Simulation summary

trigonal SnGeTiO6 (space group P312, #149)
functional: r2SCAN
effective mass of electrons: 0.96 m₀